## dissociation of SiClCH₃* into SiCH₃* and Cl* on Si-terminated hexagonal MoSi₂(101̄1)
harmonic transition-state theory on rev-vdW-DF2 results
remark: this method missed its lab check on barriers; the saddle has no imaginary mode on a rigid slab; the surface itself rearranges
log10 of the forward rate constant in s⁻¹ (200 °C): 10.8
log10 of the forward rate constant in s⁻¹ (300 °C): 11.1
log10 of the forward rate constant in s⁻¹ (400 °C): 11.2
log10 of the backward rate constant in s⁻¹ (300 °C, per site at unit coverages): 6.8

## fourth transition state in the aqueous cleavage of the Si-Sn bond of SiH3-SnH3 (a cluster model of SiGeSn) by F⁻, 3 further explicit waters, etchant at 1 mol/L, associative path; at this point: H transfer
B3LYP-D4/C-PCM results
Si-Sn distance (bond to the leaving group): 4.435 Å
magnitude of the imaginary frequency: 1200 cm-1

## decomposition of surface-bound SiH₂F₂ to surface-bound SiHF₂ and hydrogen adatom on Mo(111)
optB88-vdW//rev-vdW-DF2 results
remark: not checked against measurements
reaction energy (each species adsorbed separately): -1.07 eV

## the reaction CH3C(N)NC(CH2)CH2O* + O* → CH3C(N)NC(CH2)CHO* + OH* on Cu(111)
harmonic transition-state theory on RPBE//rev-vdW-DF2 results
log10 of the forward rate constant in s⁻¹ (200 °C, per site at unit coverages): 2.6
log10 of the forward rate constant in s⁻¹ (300 °C, per site at unit coverages): 4.4
log10 of the forward rate constant in s⁻¹ (400 °C, per site at unit coverages): 5.7
log10 of the backward rate constant in s⁻¹ (300 °C, per site at unit coverages): 2.9

## gaseous Ru(OH)2, name: dihydroxoruthenium
PBE0-D3(BJ)//ωB97X-D3(BJ) results
electronic energy of the triplet relative to the quintet: 0.63 eV

## AlH3(N(CH3)3) adsorbed on Al-terminated θ-CuAl2(001) precovered with 1.1 dmap per nm², 1.83 nm² cell, dmap: 1-dimethylamino-2-propoxide
optB88-vdW//rev-vdW-DF2 results
remark: the same calculation in rev-vdW-DF2 missed its lab check on clean surfaces; the surface itself rearranges; the clean surface's cell may differ in width
change in adsorption energy from the clean surface (positive if weaker): 0.09 eV

## InGaZnO4 [P2/m], Li on Zn's site next to N on O's site, Ga and Zn ordered in rows, charge +3, spin 1/2, on the O site with 2 Ga and 2 Zn at a mean 1.99 Å, about C1 symmetry, nucleus: Ga with 5 O at 1.86 to 2.12 Å, 3.25 Å from the atom with the most spin
HSE06 results
remark: the isotropic part lacks core polarization
principal ⁶⁹Ga hyperfine value (smallest in size): 23.9 MHz
principal ⁶⁹Ga hyperfine value (middle in size): 24.0 MHz
principal ⁶⁹Ga hyperfine value (largest in size): 32.7 MHz

## free-standing (110) slab of tetragonal (P42/nmc) Hf₀.₅Zr₀.₅O₂ with 8 cation layers, indexed with a = 3.6 Å, b = 3.6 Å, c = 5.2 Å, alternating Hf/Zr layers, coverage of 2 H₂O per 26 Å² surface cell on each side
r2SCAN+rVV10 results
remark: the same calculation in HSE06 missed its lab check; it may have no barrier to the lower form; sensitive to the arrangement of H; only metastable; the k-mesh can miss a band edge
ionisation energy (from the bulk band edge, mean of both faces): 6.03 eV

## atomic N on the mixed Al/Co-terminated CoAl(110) surface
optB88-vdW//rev-vdW-DF2 results
remark: the same calculation in rev-vdW-DF2 missed its lab check
formation energy (against NH3(g) and H2(g)): 0.01 eV

## Al₂Ti [Cmmm], Tiᵢ, with lattice parameters ordered a < b
PBEsol + transition-state theory with r2SCAN vibrations results
remark: the same calculation in r2SCAN missed its lab check on diffusion in compounds; a lower path may exist
log10 of the defect's own diffusion coefficient in cm²/s at 300 °C (along a): -11.9

## decomposition of surface-bound HCO to surface-bound CO and hydrogen adatom on Rh(211)
RPBE//rev-vdW-DF2 results
remark: not checked against measurements
reaction energy (each species adsorbed separately): -1.36 eV

## reaction intermediate of MoO₂I₂ + AlH₃ → MoH(O)₂I + AlH₂I (ligand exchange, gas phase), singlet spin state, old bonds retained alongside the new
ωB97M-V//ωB97X-D3(BJ) results
remark: not checked against measurements
enthalpy at 298 K relative to the separated reactants: -81.5 kJ/mol